First-principles data

DFT (PBEsol) run on MgCd₂HgS₄ (I-42m, #121), +0.8% [100] uniaxial strain finished: cell volume per atom = 24.4 Å³ per atom
vdW-DF2 run on Re₁₃Fe₃ (Amm2, #38) finished: electronic DOS in a window of about ±0.4 eV centered on the Fermi energy = 0.984 states/eV per atom, electron spin polarization in an energy window around EF = -5.29 %, largest local magnetic moment (spin contribution) = 0.824 μ_B